Simulation summary

With ωB97X-D3(BJ), we obtain for the gas-phase ligand-exchange reaction WF6 + AlI3 → WF5I + AlFI2 a new W–I bond length in the first product of 2.60 Å, a Mayer bond index for the W-I bond formed in the first product of 1.25, a q_W (Hirshfeld, product 1) of 0.85 e, an Al-F bond length in the second product (bond formed by the reaction) of 1.64 Å, a BO_Mayer(Al–F) of the new bond in product 2 of 1.14 and a Hirshfeld partial charge q(Al) in the second product of 0.50 e.
With ωB97X-D3(BJ), we obtain for the gas-phase ligand-exchange reaction WOCl4 + SiH2I2 → WOCl3I + SiH2ClI a new W–I bond length in the first product of 2.62 Å, a Mayer bond index for the W-I bond formed in the first product of 1.12, a q_W (Hirshfeld, product 1) of 0.63 e, a Si-Cl bond length in the second product (bond formed by the reaction) of 2.04 Å, a BO_Mayer(Si–Cl) of the new bond in product 2 of 1.18 and a Hirshfeld partial charge q(Si) in the second product of 0.30 e.